DFT results

## francium potassium bromide (Fr2KBr3) [#164]
r²SCAN+rVV10 results
principal component of the electric field gradient at the francium site: -10.4 ×10²¹ V/m²
asymmetry parameter of the electric field gradient at Fr: 0.00
principal component of the electric field gradient at the potassium site: 0.90 ×10²¹ V/m²
asymmetry parameter of the electric field gradient at K: 0.00
absolute value of the nuclear quadrupole coupling constant of potassium: 1.31 MHz
highest ν_NQR(K): 0.657 MHz

## Ba-Mg-Ga compound Ba3MgGa3 [#194]
r2SCAN results
magnetic moment: 0.08 μ_B/atom

## Zr5Al2Sn [I4/mcm]
r2SCAN results
ρλ along the worst axis: 25.8 ×10⁻¹⁶ Ω m²
spin polarization P of the electric current: 5 %

## rubidium potassium zinc chloride (Rb2KZnCl5) [#140]
r²SCAN+rVV10 results
E_hull: 20 meV/atom
cohesive energy: 3.24 eV/atom
ρ_calc: 2.91 g/cm^3

## barium aluminum osmium oxide (Ba2AlOsO6) [#225]
r2SCAN results
E_hull: 21 meV/atom
cohesive energy: 5.83 eV/atom
ρ_calc: 7.89 g/cm^3
SOC-corrected formation energy: -2.547 eV/atom

## Ti-Co-Pd compound Ti11Co4Pd9 [#65]
r2SCAN results
minimum titanium–cobalt bond distance d_min: 2.38 Å
minimum titanium–palladium bond distance d_min: 2.66 Å
minimum cobalt–palladium bond distance d_min: 2.70 Å

## Sr2PdIn3 [Cm]
r2SCAN results
minimum palladium–indium bond distance d_min: 2.78 Å
minimum strontium–indium bond distance d_min: 3.32 Å
minimum strontium–palladium bond distance d_min: 3.32 Å

## CrIrTe4 [C2/m]
r²SCAN+rVV10 results
average Bader charge of Cr: 0.91 e
average Bader charge of Ir: -0.37 e
average Bader charge of Te: -0.13 e

## sodium yttrium uranium sulfide (Na3Y2US6) [#12]
r2SCAN results
formation energy from the elements: -2.01 eV/atom

## Ni-Ru-Ir compound NiRuIr4 [#47]
r2SCAN results
plasma frequency: 5.78 eV
rms electron group velocity at EF: 4.18 ×10⁵ m/s
bulk resistivity × electron mean free path: 6.71 ×10⁻¹⁶ Ω m²
lowest free-carrier plasma energy: 5.24 eV
ωp,max: 6.29 eV
product of bulk resistivity and mean free path (ρ0λ) along the optimal axis: 6.02 ×10⁻¹⁶ Ω m²

## Y6SeO12 [R-3]
r2SCAN results
average Bader charge of Y: 2.23 e
average Bader charge of Se: 2.80 e
average Bader charge of O: -1.35 e

## Y-Co-Ag compound Y8CoAg2 [#8]
r2SCAN results
minimum yttrium–cobalt bond distance d_min: 2.51 Å
minimum yttrium–silver bond distance d_min: 2.95 Å

## K6Be4O(CO3)6 [#148]
r2SCAN results
E_hull: 0.0 meV/atom
cohesive energy: 5.51 eV/atom
ρ_calc: 2.17 g/cm^3

## RbNbWO6 [Imma]
r²SCAN shifted to the HSE06 gap results
index of refraction for a-polarized light (589 nm): 2.22
refractive index nb at 589 nm: 2.28
refractive index along the c axis at 589 nm: 2.25

## lanthanum copper manganese oxide (La4CuMn3O12) [#2]
r²SCAN+U results
average volume per atom: 12.0 Å³/atom

## SrScZrPt2 [I-4m2]
r2SCAN results
bulk modulus B: 95 GPa